Calculated properties

| crystal | symmetry | case | theory | remark | formation energy [eV/atom] | measured |
|---|---|---|---|---|---|---|
| Nb2CN | Fd-3m | - | SevenNet-0 (machine-learned potential) | - | -0.77 | - |
| NaLiTe | P4/nmm | - | r2SCAN meta-GGA | - | -1.17 | - |
| CoNi3GeSi3 | Pm | - | r2SCAN meta-GGA | doubtful: it includes the strain energy of another functional's geometry | -0.40 | - |
| TiSiC2 | P3m1 | - | DFT (PBEsol) | - | -0.12 | - |
| SrGdCuO4 | I4mm | - | DFT-LDA | - | -2.56 | - |
| Fe2CoAl | P4/mmm | - | DFT-LDA | doubtful: it includes the strain energy of another functional's geometry | -0.14 | - |
| YSc4AlN6 | Cm | - | PET-OMat-S (machine-learned potential) | - | -1.70 | - |
| Zn2TeSe | P3m1 | - | r2SCAN meta-GGA | - | -0.68 | - |
| Zn6S5Te | P3m1 | - | revPBE | - | -0.69 | - |
| AlB6N4As3 | Cm | - | AM05 | - | -0.44 | - |
| B2Al3AsSb4 | Imm2 | - | DFT (PBE) | - | 0.19 | - |
| Gd2La5Pt16 | I-42m | - | PBE+U | - | -1.05 | - |
| In7N2P3As2 | Cm | - | DFT-LDA | doubtful: it includes the strain energy of another functional's geometry | -0.11 | - |
| Hf4CN2 | I-4m2 | - | DFT (PBE) | - | -1.24 | - |
| WReSe4 | P-6m2 | - | MACE-MPA-0 (machine-learned potential) | doubtful: it includes the strain energy of another functional's geometry | -0.30 | - |
| Cd2Zn3O5 | R3m | - | LAK | doubtful: it includes the strain energy of another functional's geometry | -1.55 | - |
| CaTlAlN2 | Cm | - | DFT (PBE) | doubtful: it includes the strain energy of another functional's geometry | -0.41 | - |
| ZrTi2Pb2Sn2 | Fmmm | - | DFT-LDA | doubtful: it relaxed to a cell whose proportions differ from the given one's by over 8% | -0.08 | - |
| GaAl5P6 | Pm | - | DFT (PBEsol) | - | -0.54 | - |
| In3P2As | P3m1 | - | PBEsol+D3(BJ)-ATM | - | -0.14 | - |
| MgCo6Ge2Si4 | P6/mmm | - | DFT (PBE) | - | -0.37 | - |
| B2 RuAl | - | - | PET-OMat-S (machine-learned potential) | - | -0.63 | formation enthalpy = -120 kJ/mol |
| InGaPAs | P3m1 | - | PET-MAD-S 1.6 (machine-learned potential) | - | -0.40 | - |
| Ni2Si | I4/mmm | - | DFT (PBEsol) | - | -0.44 | Ni2Si (anti-PbCl2 type, low-temperature form, Pnma): formation enthalpy = -132 kJ/mol (298 K) |
| Cd3S2Se | P31m | - | DFT (PBE) | doubtful: it includes the strain energy of another functional's geometry | -0.64 | - |
| LaWP3 | R-3c | - | DFT (PBE) | doubtful: it includes the strain energy of another functional's geometry | -0.52 | - |
| ThPt3 | Pm-3m | - | r2SCAN meta-GGA | - | -1.12 | - |
| InTe | - | sheet | DFT (PBE) | - | -0.33 | - |
| Ge2SiN4 | Cc | - | SCAN | doubtful: it includes the strain energy of another functional's geometry | -0.46 | - |
| TaV6N7 | R-3 | - | r2SCAN meta-GGA | doubtful: it includes the strain energy of another functional's geometry | -1.16 | - |
| InGaO3 | R3c | - | DFT-LDA | doubtful: it includes the strain energy of another functional's geometry | -2.01 | - |
| HfZr3O8 | Pmm2 | - | WC | doubtful: it includes the strain energy of another functional's geometry | -3.52 | - |